Relaxed structures from a DFT study of Ge on C's site at the 30° Shockley partial in C (Fd-3m)

They can include metastable forms and reference structures, such as a clean host or a free molecule. Learned potentials proposed many of the starting structures, and made any amorphous part.

The defect in the dipole's cell (C575Ge, charge -1, net moment 1 μB), relaxed in r2SCAN:
576
Lattice="13.4648 -12.3769 0.6472 12.7765 12.3769 -0.4994 0 0 10.0687" pbc="T T T"
C 7.857 4.352 -0.155
C 7.857 5.911 -0.168
C 10.81 3.852 -0.053
C 16.613 4.391 -0.072
C 12.253 5.911 -0.052
C 16.605 5.919 -0.086
C 9.328 6.428 -0.106
C 18.052 6.434 -0.132
C 9.341 7.981 -0.089
C 9.399 1.782 -0.02
C 13.767 1.804 0.019
C 10.844 2.311 -0.013
C 15.201 2.327 -0.002
C 15.174 3.866 -0.039
C 12.263 4.37 -0.041
C 13.708 6.425 -0.049
C 13.717 7.964 -0.036
C 10.816 8.488 -0.042
C 15.168 8.474 -0.045
C 10.856 10.032 0.005
C 15.192 10.012 -0.01
C 12.329 10.547 0.03
C 8.114 -0.292 0.135
C 12.392 -0.26 0.092
C 16.683 -0.234 0.122
C 9.505 0.237 0.079
C 13.821 0.259 0.077
C 8.14 -1.853 0.206
C 16.831 -1.792 0.199
C 18.015 0.348 0.221
C 18.378 -4.382 0.328
C 6.734 -3.94 0.309
C 6.733 -2.454 0.301
C 5.278 -4.427 0.372
C 19.868 -3.877 0.419
C 19.863 -2.339 0.406
C 3.85 -1.858 0.466
C 21.386 -1.794 0.592
C 3.885 -0.281 0.558
C 2.505 0.251 0.62
C 2.628 1.815 0.74
C 25.877 -0.262 0.76
C 21.516 -0.233 0.786
C 24.455 0.266 0.79
C 4.128 2.316 0.805
C 20.193 0.39 0.908
C 4.16 3.861 0.867
C 20.232 1.872 1.027
C 21.663 2.378 0.958
C 21.678 3.905 0.99
C 5.642 4.354 0.983
C 8.606 3.84 1.144
C 18.784 4.409 1.105
C 18.781 5.93 1.104
C 7.124 6.432 1.06
C 6.024 -0.436 1.2
C 7.181 1.744 1.157
C 8.636 2.294 1.191
C 17.357 2.373 1.228
C 12.998 3.857 1.228
C 17.339 3.895 1.185
C 10.068 4.365 1.182
C 14.443 4.375 1.218
C 10.061 5.912 1.171
C 14.433 5.912 1.206
C 11.524 6.426 1.201
C 15.881 6.428 1.185
C 11.537 7.97 1.217
C 15.886 7.958 1.193
C 12.999 8.482 1.233
C 11.652 0.252 1.34
C 15.958 0.266 1.348
C 11.588 1.796 1.272
C 15.931 1.82 1.268
C 13.029 2.316 1.265
C 13.035 10.024 1.274
C 14.492 10.539 1.276
C 11.746 -10.542 1.374
C 13.205 -10.028 1.38
C 13.238 -8.485 1.425
C 14.7 -7.975 1.446
C 13.23 -3.86 1.446
C 13.195 -2.319 1.416
C 10.285 -1.815 1.42
C 14.634 -1.801 1.415
C 10.223 -0.272 1.364
C 14.549 -0.254 1.364
C 18.905 -0.209 1.376
C 7.344 0.202 1.352
C 10.347 -7.961 1.459
C 10.351 -6.428 1.474
C 14.71 -6.431 1.468
C 11.798 -5.914 1.458
C 16.174 -5.922 1.503
C 11.785 -4.376 1.452
C 16.165 -4.374 1.497
C 8.884 -3.882 1.494
C 17.628 -3.856 1.542
C 8.859 -2.345 1.464
C 17.596 -2.305 1.502
C 6.008 -1.908 1.548
C 19.059 -1.766 1.54
C 19.117 -6.46 1.63
C 7.454 -5.936 1.554
C 7.449 -4.416 1.553
C 20.598 -4.39 1.707
C 4.555 -3.914 1.654
C 4.571 -2.392 1.669
C 22.078 -3.874 1.805
C 4.737 0.213 1.792
C 22.108 -2.322 1.856
C 23.606 -1.818 1.918
C 1.784 -0.27 1.859
C 0.366 0.259 1.892
C 23.712 -0.253 2.032
C 22.301 0.279 2.072
C 4.864 1.765 2.059
C 22.365 1.844 2.173
C 6.384 2.246 2.306
C 19.518 2.392 2.34
C 6.384 3.82 2.291
C 19.509 3.907 2.338
C 20.957 4.414 2.278
C 7.857 5.911 2.35
C 7.858 4.35 2.364
C 16.615 4.395 2.447
C 16.606 5.923 2.433
C 9.327 6.429 2.412
C 18.054 6.435 2.384
C 9.34 7.983 2.429
C 9.39 1.781 2.5
C 13.768 1.804 2.538
C 18.104 1.843 2.474
C 10.841 2.308 2.506
C 15.203 2.327 2.517
C 10.808 3.851 2.464
C 15.175 3.867 2.479
C 12.262 4.369 2.476
C 12.253 5.911 2.465
C 13.708 6.426 2.468
C 13.719 7.966 2.48
C 10.815 8.489 2.476
C 15.173 8.477 2.47
C 10.852 10.033 2.522
C 15.205 10.017 2.504
C 12.325 10.547 2.547
C 13.913 -10.55 2.624
C 12.393 -0.26 2.612
C 16.738 -0.243 2.615
C 9.464 0.239 2.61
C 13.818 0.258 2.599
C 18.166 0.285 2.594
C 11.036 -10.02 2.657
C 15.385 -10.035 2.652
C 11.063 -8.479 2.698
C 15.423 -8.493 2.705
C 12.517 -7.968 2.694
C 12.525 -6.428 2.712
C 9.625 -5.921 2.746
C 13.98 -5.915 2.72
C 9.615 -4.388 2.74
C 13.968 -4.373 2.715
C 11.054 -3.866 2.711
C 15.422 -3.858 2.732
C 11.022 -2.326 2.681
C 15.386 -2.315 2.697
C 8.117 -1.835 2.727
C 12.455 -1.805 2.662
C 16.834 -1.789 2.711
C 8.022 -0.301 2.662
C 16.898 -7.99 2.758
C 8.181 -6.442 2.786
C 16.909 -6.438 2.78
C 18.379 -4.365 2.839
C 6.715 -3.898 2.829
C 6.7 -2.353 2.822
C 18.381 -5.928 2.85
C 5.275 -4.418 2.888
C 19.856 -3.839 2.911
C 19.853 -2.263 2.895
C 3.885 -1.857 2.979
C 21.381 -1.776 3.107
C 3.991 -0.301 3.061
C 2.554 0.247 3.118
C 25.869 -0.262 3.278
C 21.528 -0.223 3.305
C 24.447 0.267 3.31
C 2.641 1.811 3.25
C 4.134 2.309 3.316
C 4.163 3.86 3.38
C 21.67 2.387 3.481
C 21.681 3.909 3.509
C 5.644 4.355 3.498
C 20.242 0.425 3.564
C 20.245 1.888 3.57
C 18.787 4.41 3.624
C 18.781 5.931 3.62
C 7.121 6.443 3.57
C 7.159 1.737 3.684
C 8.629 2.287 3.71
C 17.374 2.346 3.73
C 8.602 3.836 3.661
C 12.997 3.858 3.745
C 17.347 3.884 3.692
C 10.067 4.363 3.699
C 14.443 4.376 3.734
C 10.061 5.911 3.687
C 14.433 5.913 3.722
C 11.525 6.425 3.717
C 15.879 6.43 3.701
C 11.538 7.969 3.732
C 15.884 7.958 3.711
C 13.002 8.481 3.748
C 11.652 0.252 3.849
C 16 0.267 3.849
C 11.589 1.796 3.787
C 15.944 1.815 3.778
C 13.029 2.316 3.781
C 13.039 10.024 3.786
C 14.497 10.539 3.787
C 11.743 -10.542 3.891
C 13.203 -10.027 3.896
C 13.237 -8.484 3.942
C 13.196 -2.318 3.933
C 10.286 -1.815 3.932
C 14.638 -1.799 3.93
C 10.228 -0.27 3.872
C 14.568 -0.255 3.869
C 18.948 -0.207 3.856
C 7.269 0.201 3.937
C 10.348 -7.96 3.977
C 14.7 -7.973 3.962
C 10.352 -6.427 3.992
C 14.711 -6.429 3.984
C 11.799 -5.913 3.975
C 16.176 -5.918 4.019
C 11.786 -4.375 3.97
C 16.167 -4.369 4.013
C 8.885 -3.882 4.004
C 13.232 -3.859 3.963
C 8.86 -2.345 3.975
C 17.603 -2.297 4.015
C 19.118 -6.454 4.144
C 7.455 -5.936 4.061
C 7.449 -4.417 4.058
C 17.633 -3.847 4.057
C 19.071 -1.748 4.053
C 20.593 -4.364 4.215
C 4.551 -3.916 4.176
C 4.561 -2.398 4.205
C 5.982 -1.904 4.158
C 22.076 -3.865 4.321
C 22.104 -2.311 4.375
C 23.606 -1.815 4.436
C 1.799 -0.27 4.361
C 4.659 0.22 4.375
C 0.383 0.259 4.393
C 5.969 -0.433 4.523
C 23.712 -0.25 4.555
C 22.286 0.294 4.608
C 4.843 1.775 4.588
C 22.367 1.855 4.697
C 6.377 2.258 4.826
C 6.381 3.825 4.808
C 20.959 4.422 4.797
C 19.524 2.39 4.87
C 19.512 3.915 4.861
C 7.857 4.352 4.877
C 7.857 5.912 4.861
C 16.605 5.922 4.944
C 9.328 6.429 4.926
C 18.052 6.437 4.898
C 9.343 7.982 4.942
C 9.399 1.782 5.014
C 18.108 1.847 4.981
C 10.844 2.311 5.021
C 15.204 2.326 5.028
C 10.81 3.852 4.981
C 15.175 3.867 4.991
C 12.263 4.37 4.993
C 16.614 4.395 4.955
C 12.254 5.911 4.982
C 13.708 6.425 4.985
C 13.717 7.964 4.998
C 10.819 8.487 4.989
C 15.168 8.475 4.988
C 10.862 10.029 5.034
C 15.193 10.013 5.023
C 13.92 -10.549 5.135
C 12.391 -0.26 5.124
C 16.751 -0.238 5.12
C 9.504 0.237 5.114
C 13.821 0.258 5.107
C 18.187 0.297 5.072
C 13.769 1.804 5.051
C 12.336 10.546 5.059
C 11.042 -10.017 5.176
C 15.39 -10.036 5.165
C 11.067 -8.476 5.216
C 15.425 -8.492 5.219
C 12.52 -7.966 5.21
C 12.527 -6.425 5.229
C 13.982 -5.913 5.237
C 13.97 -4.371 5.232
C 11.053 -3.863 5.228
C 15.425 -3.855 5.248
C 11.02 -2.324 5.198
C 15.39 -2.311 5.212
C 8.14 -1.853 5.24
C 12.455 -1.804 5.178
C 16.84 -1.784 5.224
C 8.113 -0.292 5.169
C 16.899 -7.99 5.273
C 8.18 -6.432 5.303
C 16.911 -6.437 5.296
C 9.625 -5.916 5.263
C 9.613 -4.384 5.257
C 6.734 -3.94 5.341
C 6.733 -2.454 5.335
C 18.382 -5.926 5.366
C 5.278 -4.426 5.403
C 18.381 -4.361 5.355
C 19.857 -3.832 5.427
C 19.854 -2.251 5.419
C 3.851 -1.858 5.499
C 21.384 -1.766 5.634
C 3.886 -0.28 5.591
C 2.507 0.252 5.652
C 25.897 -0.262 5.782
C 24.491 0.267 5.81
C 2.63 1.816 5.773
C 4.129 2.317 5.838
C 21.545 -0.208 5.868
C 4.161 3.862 5.9
C 21.68 2.4 6.004
C 21.688 3.921 6.028
C 5.643 4.356 6.015
C 20.236 1.936 6.109
C 18.781 4.432 6.136
C 18.778 5.943 6.135
C 7.125 6.436 6.082
C 6.024 -0.436 6.235
C 7.181 1.744 6.191
C 8.636 2.294 6.224
C 17.362 2.374 6.232
C 8.606 3.841 6.177
C 17.34 3.899 6.198
C 10.068 4.365 6.216
C 10.061 5.912 6.204
C 14.434 5.913 6.239
C 11.525 6.426 6.234
C 15.881 6.428 6.218
C 11.539 7.969 6.25
C 15.886 7.959 6.226
C 11.589 1.796 6.305
C 15.937 1.822 6.288
C 13.03 2.316 6.297
C 12.998 3.857 6.261
C 14.444 4.375 6.25
C 13.001 8.482 6.266
C 13.039 10.024 6.306
C 14.495 10.539 6.309
C 11.764 -10.538 6.402
C 13.214 -10.025 6.41
C 13.199 -2.316 6.449
C 14.64 -1.797 6.445
C 10.223 -0.271 6.398
C 14.561 -0.252 6.374
C 18.893 -0.175 6.35
C 7.344 0.203 6.387
C 11.652 0.253 6.373
C 15.981 0.27 6.352
C 13.243 -8.482 6.457
C 10.354 -7.952 6.494
C 14.703 -7.972 6.479
C 10.355 -6.422 6.508
C 14.713 -6.428 6.501
C 11.801 -5.909 6.492
C 16.177 -5.918 6.536
C 11.788 -4.373 6.486
C 16.169 -4.369 6.53
C 8.885 -3.88 6.528
C 13.233 -3.857 6.48
C 8.859 -2.344 6.498
C 17.604 -2.293 6.534
C 10.286 -1.814 6.454
C 20.254 0.466 6.455
C 7.454 -5.929 6.587
C 7.449 -4.412 6.586
C 17.633 -3.847 6.574
C 6.007 -1.908 6.582
C 19.059 -1.74 6.574
C 19.118 -6.456 6.66
C 20.602 -4.382 6.724
C 4.555 -3.913 6.688
C 4.571 -2.391 6.703
C 22.084 -3.874 6.832
C 4.737 0.214 6.827
C 22.121 -2.325 6.886
C 23.629 -1.822 6.944
C 1.79 -0.269 6.892
C 0.377 0.26 6.925
C 23.788 -0.256 7.04
C 22.43 0.276 7.083
C 4.864 1.765 7.093
C 22.418 1.868 7.201
C 6.384 2.246 7.34
C 6.384 3.821 7.324
C 20.963 4.436 7.313
C 19.509 2.474 7.362
C 19.501 3.955 7.372
C 7.858 4.351 7.395
C 7.858 5.912 7.38
C 9.329 6.428 7.444
C 18.052 6.442 7.418
C 18.076 0.368 7.491
C 9.391 1.781 7.534
C 18.08 1.883 7.473
C 10.841 2.308 7.54
C 15.203 2.327 7.545
C 10.809 3.852 7.498
C 15.175 3.867 7.509
C 12.263 4.369 7.51
C 16.614 4.392 7.475
C 12.254 5.911 7.499
C 16.606 5.922 7.464
C 13.709 6.425 7.502
C 9.343 7.98 7.46
C 13.719 7.966 7.515
C 10.818 8.487 7.509
C 15.173 8.477 7.505
C 15.205 10.017 7.539
C 12.398 -0.259 7.641
C 16.719 -0.221 7.625
C 9.465 0.24 7.644
C 13.826 0.26 7.623
C 13.77 1.804 7.568
C 10.86 10.031 7.555
C 12.331 10.546 7.581
C 13.919 -10.549 7.657
C 11.065 -10.006 7.686
C 15.388 -10.035 7.686
C 11.078 -8.467 7.731
C 15.424 -8.492 7.739
C 12.525 -7.961 7.727
C 12.53 -6.422 7.746
C 13.971 -4.37 7.749
C 11.056 -3.862 7.745
C 11.024 -2.324 7.715
C 15.394 -2.31 7.732
C 12.458 -1.803 7.695
C 16.847 -1.779 7.744
C 8.022 -0.301 7.697
C 16.898 -7.99 7.791
C 8.184 -6.429 7.82
C 16.91 -6.439 7.813
C 9.629 -5.912 7.781
C 13.983 -5.912 7.754
C 9.617 -4.383 7.774
C 15.426 -3.856 7.766
C 8.117 -1.834 7.762
C 18.382 -5.93 7.882
C 5.274 -4.414 7.923
C 18.381 -4.37 7.87
C 6.715 -3.896 7.864
C 19.873 -3.861 7.929
C 6.7 -2.352 7.856
C 19.881 -2.31 7.939
C 3.885 -1.857 8.014
C 20.466 0.521 8.009
C 21.424 -1.783 8.135
C 3.99 -0.301 8.097
C 2.553 0.247 8.154
C 25.884 -0.261 8.314
C 21.681 -0.206 8.282
C 24.476 0.267 8.341
C 2.641 1.811 8.286
C 4.134 2.309 8.351
C 4.163 3.859 8.414
C 20.299 1.945 8.507
C 21.705 2.428 8.501
C 21.7 3.935 8.54
C 5.644 4.354 8.532
C 7.124 6.436 8.604
C 7.159 1.737 8.718
C 8.63 2.288 8.744
C 8.602 3.838 8.695
C 17.341 3.889 8.728
C 10.067 4.363 8.734
C 18.779 4.427 8.658
C 10.06 5.911 8.722
C 18.777 5.94 8.657
C 15.88 6.427 8.736
C 15.884 7.956 8.746
C 11.59 1.797 8.821
C 15.933 1.82 8.812
C 13.031 2.316 8.814
C 17.357 2.353 8.765
C 12.998 3.857 8.779
C 14.443 4.375 8.769
C 14.433 5.912 8.757
C 11.525 6.425 8.752
C 11.538 7.969 8.768
C 13.001 8.481 8.784
C 13.038 10.024 8.823
C 14.496 10.539 8.824
C 11.757 -10.539 8.925
C 13.21 -10.025 8.932
C 10.231 -0.27 8.906
C 14.564 -0.251 8.9
C 11.656 0.253 8.882
C 15.985 0.276 8.882
C 13.24 -8.483 8.977
C 14.701 -7.974 8.997
C 10.36 -7.944 9.01
C 10.359 -6.418 9.026
C 14.711 -6.432 9.019
C 11.803 -5.907 9.01
C 11.789 -4.372 9.004
C 16.163 -4.382 9.048
C 8.886 -3.881 9.039
C 13.234 -3.857 8.997
C 8.861 -2.344 9.01
C 13.199 -2.316 8.967
C 10.287 -1.814 8.966
C 14.64 -1.797 8.964
Ge 19.125 -0.162 8.988
C 7.269 0.201 8.971
C 7.454 -5.932 9.097
C 16.172 -5.925 9.054
C 7.449 -4.414 9.093
C 17.62 -3.87 9.093
C 17.609 -2.331 9.067
C 19.118 -6.458 9.178
C 4.551 -3.917 9.212
C 4.561 -2.398 9.241
C 19.123 -1.96 9.161
C 5.982 -1.905 9.193
C 20.602 -4.383 9.253
C 22.081 -3.874 9.354
C 22.118 -2.323 9.407
C 1.796 -0.271 9.402
C 4.658 0.22 9.411
C 0.378 0.259 9.435
C 23.612 -1.818 9.47
C 5.969 -0.433 9.558
C 23.72 -0.249 9.582
C 22.306 0.29 9.614
C 4.843 1.774 9.623
C 22.371 1.856 9.724
C 6.38 3.824 9.843
C 20.959 4.42 9.828
C 6.377 2.258 9.861
C 19.518 2.383 9.88
C 19.508 3.908 9.878
C 18.069 1.865 10.051
C 13.918 -10.55 10.173
C 11.043 -10.017 10.209
C 15.389 -10.037 10.202
C 12.52 -7.966 10.246
C 11.021 -2.324 10.232
C 15.386 -2.317 10.249
C 12.455 -1.804 10.213
C 11.069 -8.475 10.25
C 15.424 -8.495 10.255
C 16.898 -7.993 10.308
C 8.179 -6.433 10.338
C 12.527 -6.426 10.264
C 16.908 -6.443 10.331
C 9.626 -5.916 10.298
C 13.98 -5.915 10.272
C 9.613 -4.384 10.292
C 13.968 -4.374 10.267
C 11.053 -3.863 10.262
C 15.421 -3.861 10.283
C 18.38 -5.936 10.403
